First-principles data

Crystal & Space group & Theory & Result \\
\hline
rhombohedral Cd$_2$SeS & R3m & DFT-r2SCAN & net magnetic moment 0.00 μB/atom \\
cubic PtSi$_2$ & Fm-3m & DFT-r2SCAN & spin polarisation of the current, negative for the minority spin 0.00 %; lowest plasma frequency of any direction 5.13 eV; highest plasma frequency of any direction 5.13 eV; resistivity times mean free path 16.2 10⁻¹⁶ Ω m²; resistivity times mean free path, along the best axis 16.2 10⁻¹⁶ Ω m²; resistivity times mean free path, along the worst axis 16.2 10⁻¹⁶ Ω m² \\
Bi2SbTe3 & P-3m1 & DFT-r2SCAN & density 7.24 g/cm³; energy above competing phases 59 meV/atom; cohesive energy 2.48 eV/atom; states at Fermi level 0.027 per eV per atom \\
tetragonal CrGeRuO$_6$ & P4$_2$nm & r2SCANh & largest atomic moment 2.31 μB; magnetisation 0.00 T \\